Calculated properties

## an Al vacancy with added 2 H near the interface of amorphous Al2O3 on amorphous InGaZnO4, 1.8 Å into the amorphous Al2O3 from interface 1
HSE06 results
remark: one site in one model; includes a wider rearrangement of the stack; not checked against measurements
E<sub>b</sub> (positive = bound) vs. 2 isolated interstitial H atoms 5.2 Å into a-Al<sub>2</sub>O<sub>3</sub>, E<sub>F</sub> at midgap of a-InGaZnO<sub>4</sub>: 2.56 eV
binding energy (positive if bound) relative to 2 separate atoms of interstitial H 5.2 Å into the amorphous Al<sub>2</sub>O<sub>3</sub>, Fermi level at the CBM of amorphous InGaZnO<sub>4</sub>: 2.56 eV